Calculated properties

LiLuRhSb [F-43m]; HLE16; effective mass of electrons 0.27 m0
rhombohedral MgBi2Te4 [R-3m]; r2SCAN+rVV10 (remark: doubtful); effective mass of electrons 0.16 m0
monoclinic C12H12S4 [C2/m], under an applied pressure of 4.5 GPa; HISS+SOC; effective mass of electrons 1.22 m0
rhombohedral TiSHCl [R3m]; TM; effective mass of electrons 1.64 m0
Cu2InAlO4 [P2/m], +1% biaxial strain in the (100) plane, other dimensions held; PBEsol+U; effective mass of electrons 0.46 m0
MgAs2O6 [P-421m]; HLE17; effective mass of electrons 0.25 m0
triclinic Zn3STe2 [P1]; DFT (LDA); effective mass of electrons 0.09 m0
cubic PbSrBiSbO6 [F-43m]; HLE17; effective mass of electrons 0.34 m0
trigonal RbKPb2P2 [P3m1], cell parameters taken from RbKPb2As2; MGGAC; effective mass of electrons 0.26 m0
cubic Ag3VTe4 [P-43m]; hybrid DFT (HSE06) (remark: doubtful); effective mass of electrons 4.02 m0
tetragonal Ca2CoO3Br [P4/nmm]; DFT (r2SCAN); effective mass of electrons 0.47 m0
orthorhombic AgC6F5 [Cmcm]; DFT (LDA); effective mass of electrons 1.43 m0
AgCN [P6mm]; MGGAC; effective mass of electrons 0.45 m0
Y3ScO6 [R-3], +1.5% biaxial strain in the (10-10) plane; DFT (PBEsol); effective mass of electrons 0.54 m0
rhombohedral ordered Cd0.6Zn0.4Te [R3m]; WC; effective mass of electrons 0.07 m0
scheelite-type SrMoO4, under an applied pressure of 4 GPa; hybrid DFT (HSE06); effective mass of electrons 2.30 m0
trigonal KMnBiCl6 [P312]; TASK (remark: doubtful); effective mass of electrons 2.16 m0
Ca2CdTe3 [Immm], on the lattice of Ca2MgTe3; hybrid DFT (HSE06); effective mass of electrons 0.63 m0
monoclinic LiNb13O33 [C2/m], shear strain of +2.25% between the [100] and [010] directions; DFT (PBEsol) (remark: doubtful: the cells may differ in a second way, such as a distortion that only some of them made, so their differences needn't come from the stated change); effective mass of electrons 0.83 m0
KAuH3 [I4/mmm]; HSEsol (remark: doubtful); effective mass of electrons 0.24 m0
monoclinic Ga5AlP4As2 [Cm]; DFT (LDA) (remark: doubtful); effective mass of electrons 0.14 m0
tetragonal MgMnSe2 [P-4m2], +2% (001) biaxial strain; HSE12; effective mass of electrons 0.18 m0
triclinic C10H4O2Se4 [P-1]; rVV10 (remark: doubtful: the cell isn't fully relaxed); effective mass of electrons 2.35 m0
C16H8N2 [P-1]; HSE06+D3; effective mass of electrons 2.15 m0
monoclinic C4O2Se4 [P2_1/c]; r2SCAN+D4; effective mass of electrons 2.35 m0
orthorhombic Ca2HfS4 [Pbam]; DFT (PBEsol); effective mass of electrons 0.51 m0
As3N5 [C2/c]; vdW-DF-C09; effective mass of electrons 0.39 m0
monoclinic Ca3V2O8 [C2/m], uniaxial [010] strain of -2.25%; DFT (PBEsol); effective mass of electrons 1.88 m0
Pb5ZnSTe5 [P3m1]; hybrid DFT (HSE06); effective mass of electrons 0.44 m0
cubic Mg2GeS4 [Fd-3m]; HSEsol; effective mass of electrons 0.19 m0
rhombohedral ordered GeS0.25Te0.75 [R3m]; DFT (PBEsol) (remark: doubtful: the gap is so narrow that the bands may be inverted); effective mass of electrons 0.13 m0
HfSnMo2O10 [P-1]; DFT (PBEsol) (remark: doubtful); effective mass of electrons 1.80 m0